NiO [R-3m], Cl substituting for O (Cl_O), 1 out of 14
functional: GGA-PBEsol
remark: doubtful
net spin magnetisation per cell: 0.000 μ_B
maximum atom-resolved spin moment: 1.250 μ_B